Computed values

Within optB88-vdW//rev-vdW-DF2, the reaction Al(CH3CH(CH2)CH3)(Me-amd)* → Al(Me-amd)* + CH3CH(CH2)CH3* on Al/Cu-terminated θ-CuAl2(101) (Me-amd: N,N'-dimethylacetamidinate) (remark: the same calculation in rev-vdW-DF2 missed its lab check) is found to have an ETS − EIS, with the adsorbed reactant as initial state of 0.69 eV.
Within RPBE//rev-vdW-DF2, the reaction Rh(Me-amd)(CO)2* → Rh(CO)2* + Me-amd* on Rh(111) precovered with 10.2 Si per nm² (1.57 nm² cell, Me-amd: N,N'-dimethylacetamidinate) (remark: the surface itself rearranges) is found to have an ETS − EIS, with the adsorbed reactant as initial state of 0.09 eV and a saddle-point energy with respect to the gaseous reactant of -1.68 eV.
Within optB88-vdW//rev-vdW-DF2, dissociation of adsorbed SiHBr₃ into SiHBr₂* and Br* on Si-terminated Mo₅Si₃(110) (remark: the same calculation in rev-vdW-DF2 missed its lab check) is found to have an ETS − EIS, with the adsorbed reactant as initial state of 0.36 eV and a saddle-point energy with respect to the gaseous reactant of -0.27 eV.
the CH₃OH* → CH₃O* + H* step on Mo(110) with a PhCH3 precoverage of 1.1 nm⁻² (supercell area of 1.75 nm²) was studied in RPBE//rev-vdW-DF2, where its ETS − EIS, with the adsorbed reactant as initial state equals 0.40 eV and its reverse activation barrier from the separately adsorbed products equals 1.70 eV.
Within optB88-vdW//rev-vdW-DF2, the reaction Ir(C2H4)2(Cp)* → Ir(cyclo[CCHCHCHCH])(C2H4)2* + H* on Ir(100) (remark: the same calculation in rev-vdW-DF2 missed its lab check) is found to have an ETS − EIS, with the adsorbed reactant as initial state of 0.69 eV and a saddle-point energy with respect to the gaseous reactant of -0.85 eV.
the reaction Ta(CH3)(NH)Cl2* → Ta(NH)Cl2* + CH3* on N-terminated ε-TaN(10-11) was studied in RPBE//rev-vdW-DF2 (remark: the barrier may be far too high, as the path may not begin at the reactant's lowest pose; DFT didn't follow the whole path), where its ETS − EIS, with the adsorbed reactant as initial state equals 0.88 eV.
the reaction H2* → 2 H* on Si-terminated MnP-type RhSi(011) (axes b < a < c) precovered with 8.8 Cl per nm² (supercell area of 1.58 nm²) was studied in r2SCAN+rVV10//rev-vdW-DF2 (remark: the same calculation in rev-vdW-DF2 missed its lab check on clean surfaces' barriers), where its ETS − EIS, with the adsorbed reactant as initial state equals 0.01 eV, its reverse activation barrier from the separately adsorbed products equals 0.71 eV and its saddle-point energy with respect to the gaseous reactant equals -0.21 eV.
Within optB88-vdW//rev-vdW-DF2, the reaction tmeda* → CH3N(CH2)CH2CH2N(CH3)CH3* + H* on Al-terminated NiAl(100) (tmeda: tetramethylethylenediamine) (remark: the same calculation in rev-vdW-DF2 missed its lab check) is found to have an ETS − EIS, with the adsorbed reactant as initial state of 1.25 eV and a saddle-point energy with respect to the gaseous reactant of -0.57 eV.
Within RPBE//rev-vdW-DF2, the reaction RuCp2* → Ru(Cp)* + (Cp)* on Ru(0001) precovered with 7.5 CO per nm² (supercell area of 1.59 nm²) (remark: DFT didn't follow the whole path; the reactant is unbound in this method, so this means little) is found to have an ETS − EIS, with the adsorbed reactant as initial state of 1.24 eV.
the reaction Ni(tmeda)Cl2* → NiCl2* + tmeda* on Ni/Si-terminated NiSi(111) precovered with 5.2 CH3 per nm² (1.54 nm² cell, tmeda: tetramethylethylenediamine) was studied in optB88-vdW//rev-vdW-DF2 (remark: the same calculation in rev-vdW-DF2 missed its lab check on clean surfaces' barriers; DFT didn't follow the whole path), where its ETS − EIS, with the adsorbed reactant as initial state equals 0.92 eV and its saddle-point energy with respect to the gaseous reactant equals 0.10 eV.
Within r2SCAN+rVV10//rev-vdW-DF2, the reaction SiH3N(CH3)2* → N(CH3)2* + SiH3* on Si-terminated tetragonal MoSi2(112) precovered with 3.6 (Cp) per nm² (supercell area of 1.65 nm²) (remark: the same calculation in rev-vdW-DF2 missed its lab check on clean surfaces' barriers; the layer rearranges into a higher form than its reference, and a lower one may exist; the search may have missed a lower arrangement of the layer) is found to have an ETS − EIS, with the adsorbed reactant as initial state of 1.47 eV and a saddle-point energy with respect to the gaseous reactant of 1.03 eV.
dissociation of adsorbed Ta(CH₃)₃Cl₂ into Ta(CH₃)₃Cl* and Cl* on Al-terminated Al₃Ta(110) bearing 5.0 C₂H₅ per nm² (supercell area of 1.4 nm²) was studied in rev-vdW-DF2 (remark: this method missed its lab check on clean surfaces' barriers; the barrier may be too high, as the path starts above the reactants' lowest state; the layer rearranges into a higher form than its reference, and a lower one may exist), where its ETS − EIS, with the adsorbed reactant as initial state equals 1.15 eV and its saddle-point energy with respect to the gaseous reactant equals 0.72 eV.
the reaction Sc(Me-amd)3* → Sc(CH3NC(CH3)NCH2)(Me-amd)2* + H* on Al/Sc-terminated Al3Sc(111) precovered with 6.9 CH3 per nm² (2.03 nm² cell, Me-amd: N,N'-dimethylacetamidinate) was studied in optB88-vdW//rev-vdW-DF2 (remark: the same calculation in rev-vdW-DF2 missed its lab check on clean surfaces' barriers), where its ETS − EIS, with the adsorbed reactant as initial state equals 1.52 eV and its saddle-point energy with respect to the gaseous reactant equals 0.29 eV.
Al(acac)Cl₂* → AlCl₂* + acac* on the Al-terminated Ni₂Al₃(10-11) surface (acac: acetylacetonate) was studied in r2SCAN+rVV10//rev-vdW-DF2 (remark: the same calculation in rev-vdW-DF2 missed its lab check; DFT didn't follow the whole path), where its ETS − EIS, with the adsorbed reactant as initial state equals 1.53 eV and its saddle-point energy with respect to the gaseous reactant equals -1.53 eV.
the reaction Al(CH₃CH(CH₂)CH₃)2(EtCp)* → Al(CH₃CH(CH₂)CH₃)(EtCp)* + CH₃CH(CH₂)CH₃* on Al/Co-terminated CoAl(110) was studied in r2SCAN+rVV10//rev-vdW-DF2 (remark: the same calculation in rev-vdW-DF2 missed its lab check; the program warned about an electronic state; an adsorbate's ring lies on the surface, and has nearly left its metal; the slab's lower magnetic state isn't used), where its ETS − EIS, with the adsorbed reactant as initial state equals 0.25 eV.
the dissociation of adsorbed SiHI₃ into adsorbed SiI₃ and H on the Co/Si-terminated CoSi₂(110) surface was studied in r2SCAN+rVV10//rev-vdW-DF2 (remark: the same calculation in rev-vdW-DF2 missed its lab check; it probably has a faster way to split; the saddle is mainly another motion than the bond's breaking), where its ETS − EIS, with the adsorbed reactant as initial state equals 0.35 eV and its saddle-point energy with respect to the gaseous reactant equals -0.87 eV.
the reaction MoH2Cp2* → MoH2(cyclo[CCHCHCHCH])(Cp)* + H* on Mo/N-terminated β-Mo2N(001) was studied in rev-vdW-DF2 (remark: this method missed its lab check; an adsorbate's ring lies on the surface, and has nearly left its metal; it probably has a faster way to split), where its ETS − EIS, with the adsorbed reactant as initial state equals 0.48 eV.
Within rev-vdW-DF2, decomposition of adsorbed Pt(CH₃)₂(CO)₂ to adsorbed Pt(CH₃)₂(CO) and adsorbed CO on the Pt(111) surface (remark: this method missed its lab check) is found to have an ETS − EIS, with the adsorbed reactant as initial state of 0.10 eV and a saddle-point energy with respect to the gaseous reactant of -2.64 eV.
the reaction Ni(CO)4* → Ni(CO)3* + CO* on Ni-terminated δ-Ni2Si(100) (axes b < a < c) precovered with 5.7 CH3 per nm² (supercell area of 1.05 nm²) was studied in RPBE//rev-vdW-DF2 (remark: the layer rearranges into a higher form than its reference, and a lower one may exist; it may split as it lands; the saddle is mainly another motion than the bond's breaking; the reactant is unbound in this method, so this means little), where its ETS − EIS, with the adsorbed reactant as initial state equals 0.45 eV.
Within rev-vdW-DF2, the reaction Ti(CH3)2Cp2* → Ti(cyclo[CCHCHCHCH])(CH3)2(Cp)* + H* on Si-terminated C54-TiSi2(111) precovered with 7.7 CH3 per nm² (supercell area of 1.82 nm²) (remark: this method missed its lab check on clean surfaces' barriers; the surface itself rearranges) is found to have an ETS − EIS, with the adsorbed reactant as initial state of 2.70 eV and a saddle-point energy with respect to the gaseous reactant of 2.13 eV.
the reaction Zr(CH3)Cp2Cl* → ZrCp2Cl* + CH3* on Al-terminated D023-ZrAl3(110) was studied in r2SCAN+rVV10//rev-vdW-DF2 (remark: the same calculation in rev-vdW-DF2 missed its lab check; only an estimate, as no saddle converged), where its ETS − EIS, with the adsorbed reactant as initial state equals 0.61 eV.
Within rev-vdW-DF2, AlH₂(CH₃)* → AlH₂* + CH₃* on the Al/Cu-terminated η2-CuAl(001) surface, indexed with b < c < a (remark: this method missed its lab check) is found to have an ETS − EIS, with the adsorbed reactant as initial state of 0.77 eV and a saddle-point energy with respect to the gaseous reactant of -1.45 eV.
hydrogen transfer from adsorbed CH₃OH to the Si-terminated HfSi(210) surface (b < c < a setting) to form adsorbed CH₃O was studied in RPBE//rev-vdW-DF2, where its ETS − EIS, with the adsorbed reactant as initial state equals 0.57 eV and its saddle-point energy with respect to the gaseous reactant equals -0.04 eV.
the reaction SiHCl3* → SiHCl2* + Cl* on Si-terminated NiSi2(111) precovered with 5.2 CH2CHCH2 per nm² (1.15 nm² cell) was studied in r2SCAN+rVV10//rev-vdW-DF2 (remark: the same calculation in rev-vdW-DF2 missed its lab check on clean surfaces' barriers; the surface itself rearranges; the layer has a lower arrangement that the search missed; the search may have missed a lower arrangement of the layer; the barrier may be too low, as DFT didn't follow the whole path), where its ETS − EIS, with the adsorbed reactant as initial state equals 2.49 eV and its reverse activation barrier from the separately adsorbed products equals 2.45 eV.